Calculated properties

DFT-PBEsol predicts that a neutral S monovacancy (VS) (site 1 of 2) in a sheet of W₄S₃O₅ (supercell of 36 atoms) (remark: doubtful) has an E_vac − E_VBM of 5.24 eV.
PBE0@PBE predicts that a 2D form of SnGeS₂Se₂ in Pm, monoclinic (2-layer stack) (remark: doubtful) has an E_vac − E_VBM of 6.47 eV.